Simulation summary

According to GLLB-SC, YGaN₂ in P3m1, trigonal (-3% biaxial strain in the (0001) plane) has an average electron effective mass of 0.21 m0.